With r2SCAN meta-GGA, we obtain for Ba3Au4Al2 (C2/m) a field gradient Vzz (Al) of 1.41 ×10²¹ V/m², a field gradient's asymmetry (Al) of 0.01, a quadrupole coupling size (Al) of 4.99 MHz and a highest NQR line (Al) of 1.50 MHz. With r2SCAN meta-GGA, we obtain for BiPd2Te (Pbcm) a field gradient Vzz (Bi) of 13.2 ×10²¹ V/m², a field gradient's asymmetry (Bi) of 0.61, a quadrupole coupling size (Bi) of 135 MHz and a highest NQR line (Bi) of 21.7 MHz. With r2SCAN meta-GGA, we obtain for MgHf4Pd15 (P4/mmm) a field gradient Vzz (Mg) of 0.22 ×10²¹ V/m², a field gradient's asymmetry (Mg) of 0.00, a quadrupole coupling size (Mg) of 1.08 MHz and a highest NQR line (Mg) of 0.323 MHz. With r2SCAN meta-GGA, we obtain for RhLaAs (I41md) a field gradient Vzz (La) of -2.67 ×10²¹ V/m², a field gradient's asymmetry (La) of 0.94, a quadrupole coupling size (La) of 13.3 MHz, a highest NQR line (La) of 2.57 MHz, a field gradient Vzz (Rh) of 12.9 ×10²¹ V/m² and a field gradient's asymmetry (Rh) of 0.22. With r2SCAN meta-GGA, we obtain for Mn4Cr5 (I4/mmm) a field gradient Vzz (Mn) of 0.33 ×10²¹ V/m², a field gradient's asymmetry (Mn) of 0.30, a quadrupole coupling size (Mn) of 2.64 MHz and a highest NQR line (Mn) of 0.779 MHz. Calculations on Sn4Sb2P (R-3m) with r2SCAN+rVV10 yield a field gradient Vzz (Sb) of 2.84 ×10²¹ V/m², a field gradient's asymmetry (Sb) of 0.00, a quadrupole coupling size (Sb) of 37.3 MHz, a highest NQR line (Sb) of 11.2 MHz, a field gradient Vzz (P) of -2.21 ×10²¹ V/m² and a field gradient's asymmetry (P) of 0.00. Calculations on RuCo5 (Cm) with r2SCAN meta-GGA yield a field gradient Vzz (Ru) of 4.77 ×10²¹ V/m², a field gradient's asymmetry (Ru) of 0.34, a quadrupole coupling size (Ru) of 53.0 MHz and a highest NQR line (Ru) of 15.6 MHz. Calculations on AgNaSbBr6 (P312) with r2SCAN+rVV10 yield a field gradient Vzz (Sb) of 0.38 ×10²¹ V/m², a field gradient's asymmetry (Sb) of 0.00, a quadrupole coupling size (Sb) of 4.96 MHz, a highest NQR line (Sb) of 1.49 MHz, a field gradient Vzz (Br) of 36.9 ×10²¹ V/m² and a field gradient's asymmetry (Br) of 0.47. Calculations on glaserite-type K3Na(SeO4)2 (P-3m1) with r2SCAN meta-GGA yield a field gradient Vzz (Na) of -0.22 ×10²¹ V/m², a field gradient's asymmetry (Na) of 0.00, a quadrupole coupling size (Na) of 0.545 MHz, a highest NQR line (Na) of 0.273 MHz, a field gradient Vzz (Se) of -2.86 ×10²¹ V/m² and a field gradient's asymmetry (Se) of 0.00. Calculations on HfAl2Sr3O9 (P-3m1) with r2SCAN meta-GGA yield a field gradient Vzz (Al) of 0.16 ×10²¹ V/m², a field gradient's asymmetry (Al) of 0.00, a quadrupole coupling size (Al) of 0.559 MHz, a highest NQR line (Al) of 0.168 MHz, a field gradient Vzz (Hf) of -5.31 ×10²¹ V/m² and a field gradient's asymmetry (Hf) of 0.00. With r2SCAN meta-GGA, we obtain for SrF3 (P21/m) a field gradient Vzz (Sr) of 2.50 ×10²¹ V/m², a field gradient's asymmetry (Sr) of 0.01, a quadrupole coupling size (Sr) of 18.4 MHz and a highest NQR line (Sr) of 3.07 MHz. Calculations on Al3ZnAu4Y2 (P-4m2) with r2SCAN meta-GGA yield a field gradient Vzz (Y) of 3.34 ×10²¹ V/m², a field gradient's asymmetry (Y) of 0.04, a field gradient Vzz (Zn) of -0.06 ×10²¹ V/m², a field gradient's asymmetry (Zn) of 0.00, a quadrupole coupling size (Zn) of 0.178 MHz and a highest NQR line (Zn) of 0.053 MHz. Calculations on SrCu2B2O6 (I4/mcm) with r2SCAN meta-GGA yield a field gradient Vzz (Sr) of 0.125 ×10²¹ V/m², a field gradient's asymmetry (Sr) of 0.27, a quadrupole coupling size (Sr) of 0.921 MHz, a highest NQR line (Sr) of 0.153 MHz, a field gradient Vzz (Cu) of -5.19 ×10²¹ V/m² and a field gradient's asymmetry (Cu) of 0.30. Calculations on Zn2Ni3Fe (P4/mmm) with r2SCAN meta-GGA yield a field gradient Vzz (Fe) of 2.10 ×10²¹ V/m², a field gradient's asymmetry (Fe) of 0.00, a field gradient Vzz (Zn) of -1.30 ×10²¹ V/m², a field gradient's asymmetry (Zn) of 0.00, a quadrupole coupling size (Zn) of 3.85 MHz and a highest NQR line (Zn) of 1.15 MHz. With r2SCAN meta-GGA, we obtain for Ni2Sc5Si (I4/mcm) a field gradient Vzz (Ni) of -3.95 ×10²¹ V/m², a field gradient's asymmetry (Ni) of 0.92, a quadrupole coupling size (Ni) of 15.5 MHz, a highest NQR line (Ni) of 8.75 MHz and a field gradient Vzz (Si) of -0.01 ×10²¹ V/m². Calculations on TiK2At6 (Fm-3m) with r2SCAN+rVV10 yield a field gradient Vzz (K) of 0.00 ×10²¹ V/m², a field gradient Vzz (Ti) of 0.00 ×10²¹ V/m², a field gradient Vzz (At) of 62.3 ×10²¹ V/m² and a field gradient's asymmetry (At) of 0.00.